Computed values

Q: What does HSE06 on r²SCAN geometries give for an O atom (bonded to 2 In and 1 Ga; 2.79 Å from the defect) at an O vacancy (charge 0; the missing O was bonded to 3 In and 1 Ga; nearest metals In at 2.0 Å, Ga at 2.0 Å, In at 2.2 Å, In at 2.5 Å and Zn at 3.5 Å) in low-density a-InGaZnO4 model with ρ = 4.75 g·cm⁻³ (remark: such values missed their lab check; a learned potential made the glass; the sign means little, as η is near 1)?
A: The ¹⁷O quadrupolar coupling constant C_Q is 3.72 MHz.